Computed values

YV6Sn6 (P6/mmm)
functional: DFT (r2SCAN)
ρ × λ (worst axis): 55.5 ×10⁻¹⁶ Ω m²

SnNa₂RbF₈ (P2/m)
functional: r2SCAN shifted to the HSE06 gap
lowest photon energy with direct absorption coefficient α_dir ≥ 1 μm⁻¹: 4.56 eV
calculated onset–gap separation (E_onset − E_gap): 0.02 eV
lowest photon energy with direct absorption coefficient α_dir ≥ 10 μm⁻¹: 4.86 eV
589 nm absorption coefficient due to k-conserving transitions: 0.00 per μm
photovoltaic efficiency limit of a 0.5 μm film from direct optical transitions: 0.0 %